[r2SCAN] Sr2Cu3Ge [R-3m]: ρ0 × λ (∥ c) = 10.11 10⁻¹⁶ Ω m²
[PBEsol] tetragonal intermetallic BaNi2Ga2 [I4/mmm, #139]: ρ0 × λ (∥ c) = 19.09 10⁻¹⁶ Ω m²
[PBEsol] Cu2SbTe [P-6m2]: ρ0 × λ (∥ c) = 7.882 10⁻¹⁶ Ω m²
[r2SCAN] tetragonal hafnium palladium cobalt silicide HfPdCoSi2 [I-4m2, #119]: ρ0 × λ (∥ c) = 7.443 10⁻¹⁶ Ω m²
[r2SCAN] tetragonal ordered W0.5Mo0.5Si2 [P4/mmm, #123]: ρ0 × λ (∥ c) = 48.40 10⁻¹⁶ Ω m²
[PBEsol] hexagonal strontium cadmium silicide SrCdSi [P63/mmc, #194], cell parameters taken from SrAgSi: ρ0 × λ (∥ c) = 79.01 10⁻¹⁶ Ω m²
[r2SCAN] tetragonal intermetallic CaNiSn3 [I4mm, #107]: ρ0 × λ (∥ c) = 22.82 10⁻¹⁶ Ω m²
[PBEsol] Cu2AuIn2 [P3m1], on the lattice of Ni2AuIn2: ρ0 × λ (∥ c) = 14.83 10⁻¹⁶ Ω m²